{"compound": "rutile SnO₂", "system": "sulfur replacing oxygen, charge +1, spin 1/2, about C2v symmetry, nucleus: Sn with 6 O at 2.06 to 2.10 Å, 3.75 Å from the atom with the most spin, mean of 2 alike", "method": "hybrid DFT (HSE06)", "remark": "this charge is never the stable one; the isotropic part lacks core polarization", "isotropic component of the tin-119 hyperfine tensor [MHz]": 15.9, "anisotropic ¹¹⁹Sn hyperfine coupling constant b (A∥ = a + 2b) [MHz]": -0.30}